Simulation summary

Formula & Symmetry & Functional & Total magnetic moment per atom [μ_B/atom] \\
\hline
CeP$_{2}$Se$_{6}$ & P4$_{2}$/m, no. 84 & r²SCAN+rVV10 & 0.0 \\
FeCo3 & P-1 & r2SCAN & 2.1 \\
LiCr$_{5}$Se$_{8}$ & Cm, no. 8 & r2SCAN & 1.1 \\
V3InC & Cmcm & r2SCAN & 0.0 \\